First-principles data

dissociation of GeOI into GeO and I in the gas phase
functional: r²SCAN-D4//ωB97X-D3(BJ)
remark: not checked against measurements
bond dissociation energy at 0 K: 0.65 eV

m-zirconium(IV) oxide, nitrogen interstitial defect (N$_{\mathrm{i}}$)
functional: HSE06
remark: a lower state may be missing; the guest may have taken a host atom's site; the host's gap may be too narrow; this method missed its lab check
transition level above valence band (-1/-3): 3.81 eV
transition level below conduction band (-1/-3): 1.46 eV

F-terminated β-Ga$_{2}$O$_{3}$(010) (11.6 F/nm²), ligand transfer F* + CCl4 → Cl* + CFCl3, which hands Cl to a top Ga atom (originally bonded to 3 F and 2 O), simulation cell with a 1.37 nm² cross-section parallel to the surface
functional: RPBE//r²SCAN+rVV10
remark: not checked against measurements; the surface is metastable, as it has a lower form
adsorption energy before reaction (negative if bound): 0.55 eV
reaction energy (from the separated reactants to the adsorbed products, before desorption): 0.56 eV

interstitial H at the metastable form of the coincidence interface of NiAl(110) with N-terminated wurtzite AlN(000-1), one solute atom per 0.93 nm², with AlN strained 3.7% and -2.7% to fit a 8:11 surface-cell match at 12.4° rotation
functional: r²SCAN
remark: this method missed its lab check; an idealized interface, with no sites tried inside the AlN; the clean interface may be only metastable; the conductor would break within itself first; the fracture surfaces are metastable; includes a transfer of charge that parted faces wouldn't have
Rice-Wang change in the work of separation per solute atom (negative if embrittling) (solute on the AlN fracture surface): -2.42 eV
change in the work of separation per area (solute on the AlN fracture surface): -0.42 J/m²

polar orthorhombic HfO$_{2}$ containing Si on 12.5% of the cation sites in a planar arrangement, adjacent cation planes normal to the a axis being filled in turn, fully relaxed Hf$_{28}$Si$_{4}$O$_{64}$ supercell, single-domain, x_1 along the long axis and x_3 along P, with P referenced to fluorite
functional: LDA
remark: not checked against measurements
piezoelectric constant d33: -2.5 pm/V
piezoelectric constant d31: -0.7 pm/V
piezoelectric constant d32: -2.0 pm/V
piezoelectric constant d15: -1.0 pm/V
piezoelectric constant d24: 9.7 pm/V
piezoelectric constant d33,f of a clamped film (along c): -3.48 pm/V

B at the coincidence interface of Ru(0001) with Al-terminated α-Al2O3(0001), one solute atom per 0.76 nm², with Al$_{2}$O$_{3}$ strained -1.6% and -1.6% to fit a 3:1 surface-cell match at 30° rotation
functional: RPBE
remark: the same calculation in r2SCAN missed its lab check; an idealized interface, with no sites tried inside the Al2O3; the cell's two interfaces act on each other across the thin layer; a lower structure may exist
Rice-Wang change in the work of separation per solute atom (negative if embrittling) (solute on the Ru fracture surface): -0.66 eV

Zr$_{2}$InC MAX phase, r2SCAN-relaxed structure
functional: LAK
product ρλ of resistivity and mean free path (constant mean free path, along a): 16.0 ×10⁻¹⁶ Ω m²
product ρλ of resistivity and mean free path (constant mean free path, along c): 73.3 ×10⁻¹⁶ Ω m²
product ρλ of resistivity and mean free path (constant mean free path, from the conductivity's mean over directions): 21.6 ×10⁻¹⁶ Ω m²

InGaZnO$_{4}$ in the amorphous state, O atom (bonded to 2 In, 1 Ga and 1 Zn; 2.80 Å from the defect) at interstitial H (charge -1; as a hydroxyl; nearest metals Ga at 2.5 Å, Ga at 2.7 Å, In at 2.7 Å, Zn at 2.7 Å and Ga at 2.8 Å)
functional: r²SCAN
remark: such values missed their lab check; a learned potential made the glass; it may ionize in a larger cell; metals trap two of the electrons, and in HSE06 such forms are almost never as stable as charge +1; includes a lasting rearrangement of the glass
quadrupole coupling C_Q of ¹⁷O: -2.00 MHz
field-gradient asymmetry η: 0.51

nickel monoaluminide (NiAl) (Pm$\bar{3}$m), unsupported (111) film with a thickness of 1.07 nm, made, 13 atomic layers thick, Al-terminated top and bottom, top side covered with 7.1 ordered Cl adatoms per nm², current in the [10$\bar{1}$] direction at 300 K
functional: RPBE on rescaled r²SCAN geometries
remark: not checked against measurements
ballistic conductance per width (Fermi level shifted by -0.2 eV): 10.3 G₀/nm
ballistic conductance per width (Fermi level shifted by -0.1 eV): 8.86 G₀/nm
ballistic conductance per width (Fermi level shifted by +0.1 eV): 10.3 G₀/nm
ballistic conductance per width (Fermi level shifted by +0.2 eV): 9.84 G₀/nm

gas-phase reaction Si(CH3)3(OCH(CH2N(CH3)2)(CH3)) → CH3CHCHN(CH3)CH3 + Si(CH3)3(OH)
functional: RPBE//PBE0-D3(BJ)
remark: not checked against measurements
reaction enthalpy at 298 K: -24.7 kJ/mol

quartz (silicon(IV) oxide) (P3$_{2}$21), mercury dopant on a silicon site (Hg$_{\mathrm{Si}}$), total magnetic moment 0 μB for q = 0 and 1 μB for q = -1, metastable configuration at q = 0
functional: HISS
remark: a lower electronic state was found; such values missed their lab check
relaxation energy (charge 0, from the geometry of charge -1): 1.34 eV
relaxation energy (charge -1, from the geometry of charge 0): 1.62 eV

F-adsorbed InP(110) (θ = 8.2 F/nm², initially adsorbate-free surface), removal of one surface atom as PF3(g), simulation cell with a 1.47 nm² cross-section parallel to the surface
functional: rev-vdW-DF2//r²SCAN+rVV10
remark: not checked against measurements; a rebuilt layer, which a real surface needn't reach; an upper bound
removal energy (at the easiest site found, with any ligands taken from the surface): 1.02 eV

amorphous Al2O3 with 7.2 F per nm², MoOCl4 adsorbed, 1.11 nm² cell
functional: optB88-vdW//r²SCAN+rVV10
remark: not checked against measurements; includes a rearrangement of the surface; one patch of a glass that a learned potential made; the slab has a lower form
molecular adsorption energy (negative if bound): -1.29 eV

thermal ALD cycle TaCl$_{5}$ → purge → SiH$_{4}$ → purge → H$_{2}$ → purge for TaSi$_{2}$ on the Si-terminated (10$\bar{1}$2) surface of TaSi$_{2}$, doses: 10 Pa for 2 s then 100 Pa for 10 s then 100 Pa for 10 s, with 5 s purges
functional: a mean-field microkinetic model on optB88-vdW//rev-vdW-DF2 (worse than guessing on published processes)
remark: this model missed its lab check; some by-products' volatility is assumed; saturation is unsure, as dense layers rebuild the surface; self-limited growth
net Si growth per cycle (300 °C): 3.2 atoms/nm²
net Ta growth per cycle (300 °C): 1.6 atoms/nm²

aqueous conversion of [VO2F2]⁻ (tetrahedral, singlet) to [VO2F2(H2O)]⁻ (trigonal bipyramidal, singlet), reaction balanced with liquid water
functional: PBE0-D3(BJ)/SMD//B3LYP-D4 with no outer waters
remark: not checked against measurements
standard Gibbs energy change at 25 °C: 30.9 kJ/mol

YPdZn (Pnma), DFT-r2SCAN optimised structure, b$_{0}$ < a$_{0}$ < c$_{0}$
functional: LAK
ballistic conductance per area (across the (001) plane): 0.262 ×10¹⁵ S/m²
ballistic conductance per area (across the (100) plane): 0.435 ×10¹⁵ S/m²
ballistic conductance per area (across the (010) plane): 0.597 ×10¹⁵ S/m²
ballistic conductance per area (across the (110) plane): 0.601 ×10¹⁵ S/m²
ballistic conductance per area (across the (101) plane): 0.372 ×10¹⁵ S/m²
ballistic conductance per area (across the (011) plane): 0.543 ×10¹⁵ S/m²

gas-phase dissociation MeN=CH2⁺ → CH3NCH⁺ + H, parent molecule: N-methylmethanimine
functional: ωB97M-V//ωB97X-D3(BJ)
remark: not checked against measurements
dissociation energy at 0 K: 1.37 eV

amorphous-phase Ti$_{5}$Si$_{3}$, from a melt-quench simulation
functional: r²SCAN on PBEsol geometries
remark: a learned potential made the glass
rough share of the projected density of states at the Fermi level (on Ti): 97 %
rough share of the projected density of states at the Fermi level (on Si): 3 %

bare W(110) slab, reaction Ru(EtCp)2 → Ru(EtCp)* + EtCp* (Ru(EtCp)2 = bis(ethylcyclopentadienyl)ruthenium) at a full inhibitor layer of pyridine (bound by pyridine → C5H4N* + ½ H2; 4.7 per nm²), surface cell area 1.48 nm², p = 10 Pa
functional: transition-state theory on optB88-vdW//r²SCAN+rVV10
remark: not checked against measurements; from a constrained structure, not a true saddle; the final products' energy is unknown; the inhibitors move aside, over an unknown barrier; with estimated vibrations
log10 of the net rate per site in s⁻¹, ignoring competing reactions (150 °C): -85.2
log10 of the net rate per site in s⁻¹, ignoring competing reactions (250 °C): -69.3
log10 of the net rate per site in s⁻¹, ignoring competing reactions (350 °C): -58.4

reaction Mo(C6H6)* → Mo(cyclo[CCHCHCHCHCH])* + H* on Si-terminated tetragonal MoSi2(112) precovered with 9.7 Si per nm², 1.24 nm² of surface per periodic cell
functional: RPBE//rev-vdW-DF2
remark: the layer has a lower arrangement that the search missed; the barrier may be far too high, as the path may not begin at the reactant's lowest pose; the surface itself rearranges; counts from the reactant's rearranged layer; the top may be too high, as its layer is in a higher form than the reactant's; the barrier may be too low, as DFT didn't follow the whole path; it binds differently on the clean surface
energy of the transition state less that on the clean surface, both relative to the gas: 0.07 eV

O-adsorbed RuAl(110) (θ = 8.0 O/nm², initially adsorbate-free surface), simulation cell with a 1.00 nm² cross-section parallel to the surface
functional: r²SCAN+rVV10
remark: a rebuilt layer, which a real surface needn't reach; r2SCAN+rVV10's magnetism here may be an artefact
number of broken back bonds in the cell: 28

bare Cu(111) slab, reaction AlMe2(OiPr) → C5H12AlO* + H* (by C-H scission; AlMe2(OiPr) = isopropoxodimethylaluminium) at a full inhibitor layer of butanethiol (bound by BuSH → C4H9S* + ½ H2; 6.1 per nm²), less one molecule per cell,, surface cell area 1.48 nm², p = 10 Pa
functional: transition-state theory on r²SCAN+rVV10
remark: not checked against measurements; an unconfirmed saddle; assumes that the H is carried off; the inhibitors move aside, over an unknown barrier; with estimated vibrations
log10 of the net rate per site in s⁻¹, ignoring competing reactions (150 °C): -7.2
log10 of the net rate per site in s⁻¹, ignoring competing reactions (250 °C): -6.1
log10 of the net rate per site in s⁻¹, ignoring competing reactions (350 °C): -5.3

peroxide O-O dimer (self-trapped holes, defect charge +2) in amorphous In-Zn-O (1:2 In:Zn), on atoms within a few Å of an O site at the top of the valence band, originally bonded to Zn at 1.89 Å, Zn at 2.00 Å, In at 2.17 Å, In at 2.51 Å
functional: HISS
remark: a learned potential made the glass; not checked against measurements, and a related check on crystals missed; a single hole may be bound too weakly; one site in one model; includes a lasting rearrangement of the glass
effective correlation energy U: -0.60 eV

gaseous methylaluminium (AlMe), Al atom (bonded to C), molecule in vacuo
functional: PBEsol ΔSCF on r²SCAN+rVV10 geometries
remark: its lab check passed, but lacked some of these elements; its calibration, in a metal, may not carry over
core-level Al 2p3/2 binding energy (from the vacuum level, calibrated to one measured line): 80.91 eV

reaction MoBr(CO)(g) + e⁻ → MoBr⁻(g) + CO(g)
functional: B2GP-PLYP-D3(BJ)//ωB97X-D3(BJ)
remark: not checked against measurements
thermochemical threshold energy at 0 K: 0.25 eV

few-layer MoS$_{2}$ (5 layers, AbA BaB AcA CbC BcB stacking order), stacking order: bottom → top, anions: uppercase
functional: r²SCAN+rVV10
lattice constant (fixed at the lone layer's): 3.171 Å

bcc Mo symmetric tilt Σ9 (221)/[1$\bar{1}$0] GB with Al solute, 1 solute atom per 0.89 nm²
functional: RPBE
remark: the same calculation in r2SCAN missed its lab check
segregation energy from a substitutional site in bulk Mo (negative if bound) (most stable site): -0.48 eV

*CH$_{2}$CH → *CH$_{2}$C + *H on the Al/Sc-terminated Al$_{3}$Sc(111) facet
functional: RPBE//rev-vdW-DF2
remark: not checked against measurements
reaction energy (each species adsorbed separately): -0.15 eV

AlN(10$\bar{1}$0) with NH$_{2}$ on every surface Al and H on every surface N, one per atom, reaction N-H* + N-AlEt2* → (N)2AlEt* + C2H6 (later ligand exchange; following N-H* + AlEt3 → N-AlEt2* + C2H6; the grafted Al is bonded to one N and one NH2 of the surface), cell cross-section 0.93 nm² parallel to the surface
functional: ωB97M-V//r²SCAN+rVV10
remark: not checked against measurements
reaction energy (to the separated products): 0.79 eV
reaction energy (to the separated products, at the best site found): 0.23 eV
reaction energy (to the adsorbed products, before desorption): 0.51 eV
desorption energy of the gaseous product: 0.29 eV

ordered Ga$_{0.125}$Al$_{0.875}$N (Cm), hafnium dopant on an aluminum site (Hf$_{\mathrm{Al}}$), chemically ordered alloy, 4b site, 4 N neighbors, mean bond length 1.89 Å
functional: r²SCAN with HSE06 band edges + a polaron self-interaction correction
remark: spin-orbit coupling matters here, and is left out; less sure for a partly filled d or f shell; the host's gap may be too narrow; this method missed its lab check
transition level above valence band (+1/0): 4.51 eV
transition level below conduction band (+1/0): 0.72 eV

uncharged aqueous species [Ti(NH$_{2}$O)(OH)$_{3}$(H$_{2}$O)], roughly octahedral, singlet, ligand bound by 1 O on N and 1 amine N; ligand, in any protonation state: hydroxylamine
functional: ωB97M-V/SMD//B3LYP-D4 with 12 explicit outer waters
total intrinsic atomic orbital charge on the outer waters: 0.05 e

vapor-phase conversion of RhCl(CO) into RhH(OH)Cl(CO) via H$_{2}$O oxidative addition
functional: transition-state theory with Eckart tunneling on CCSD(T)//ωB97X-D3(BJ)
remark: the same calculation in ωB97M-V missed its lab check on rates; needs a change of spin, so may be far slower; may be far slower at low pressure; its basis overbinds saddles with such heavy atoms, so the barrier is probably too low
log10 of the rate constant in cm³ molecule⁻¹ s⁻¹ (100 °C, singlet path, high-pressure limit): -17.0
log10 of the rate constant in cm³ molecule⁻¹ s⁻¹ (200 °C, singlet path, high-pressure limit): -16.1
log10 of the rate constant in cm³ molecule⁻¹ s⁻¹ (300 °C, singlet path, high-pressure limit): -15.5
log10 of the rate constant in cm³ molecule⁻¹ s⁻¹ (400 °C, singlet path, high-pressure limit): -15.0